Simulation summary

## Ga5As4Sb (space group Cm), neutral As vacancy (site 4 of 4), 30-atom cell, from the pure elements
r²SCAN results
remark: doubtful
formation energy: 3.34 eV

## AlGa2O6Sc (space group R3, no. 146)
PBEsol results
hole mass (harmonic mean over directions): 2.071 m_e
highest zone-centre vibration of the computed cell: 674.1 cm⁻¹
energy of mixing from AlGaO3 and ScGaO3 in the R3c structure: 14.12 meV/atom

## AlC4HfZr2 (space group Pmmm, no. 47)
SevenNet-0 (machine-learned potential) results
shear modulus (Hill average): 141.7 GPa
Young's modulus (Hill average): 355.3 GPa
Poisson's ratio (Hill average): 0.253

## ordered Ge0.25Si0.75 (space group C2/m, no. 12), (0 0 1) face, d_slab = 6.7 Å, hydrogen termination
PBE results
ionization energy: 5.16 eV

## TiPtS4 (space group P-3m1), neutral Pt-on-Ti antisite, 24-atom cell, from the pure elements
PBE+D3(BJ) results
formation energy: 3.40 eV

## NaLiAl2O4 (space group C2/m), neutral Na-on-Li antisite, 32-atom cell, from the pure elements
SevenNet-l3i5 (machine-learned potential) results
formation energy: 0.77 eV

## tetragonal lanthanum oxyfluoride, neutral native La interstitial (La_i), vs. pure elements, 24 atoms/cell
SevenNet-0+D3(BJ) (machine-learned potential) results
formation energy: 4.97 eV

## LiMoO3 (space group R-3c, no. 167)
PBEsol results
formation energy: -2.14 eV per atom

## HfSnS2Te2, sheet
PW91 results
remark: doubtful
work function: 5.60 eV

## GaInO3 (space group R-3, no. 148), (0001) face, thickness t = 14.1 Å
LDA results
electron affinity: 5.00 eV

## AlIn2Sb3 (space group P3m1, no. 156), Ga incorporated on the Al sublattice (Ga_Al), substitution level 1/4
PET-OMat-S (machine-learned potential) results
substitution energy: 0.02 eV

## α-PbO2-type tin dioxide (space group Pbcn, no. 60), (0 0 1) face, thickness t = 10.5 Å
r²SCAN results
mean distance to the nearest neighbour: 2.021 Å
distance between the film's outermost nuclei: 9.725 Å
shortest distance between two atoms: 1.973 Å

## PtS2Se2Sn (space group Pm, no. 6), two-dimensional crystal, 2-layer
HSE06@PBE results
calculated band gap: 1.52 eV

## C3Nb2Ta2 (space group R3m, no. 160)
MACE-MPA-0 (machine-learned potential) results
shear modulus (Hill average): 77.89 GPa
Young's modulus (Hill average): 214.8 GPa
elastic constant C11: 516.9 GPa
elastic constant C12: 212.6 GPa
elastic constant C13: 190.2 GPa
elastic constant C33: 451.6 GPa

## I6PbSn (space group R3, no. 146), two-dimensional crystal, 2-layer
HSE06@PBE results
ionization energy: 6.60 eV

## CoMnO3 (space group R-3, no. 148)
PET-OMat-S (machine-learned potential) results
remark: not the ground state
volume: 10.1 Å³ per atom